Computed values

S in hcp Ru at the symmetric tilt grain boundary with boundary plane (11-21) and rotation axis [1-100], one solute per 0.84 nm² of boundary area by RPBE (remark: the same calculation in r2SCAN missed its lab check) → segregation energy from a substitutional site in bulk Ru (negative if bound) (most stable site) -1.26 eV